DFT results

PBEsol run on tetragonal platinum(II) sulfide, Sc atom occupying a Pt lattice site, 1 of 16 replaced finished: substitution energy E_sub = -2.3 eV
rev-vdW-DF2 run on MgTl2SnTe4 [I-42m], Ga atom occupying a Sn lattice site, 1 of 4 replaced (remark: doubtful: it includes the strain energy of another functional's geometry) finished: substitution energy E_sub = 0.2 eV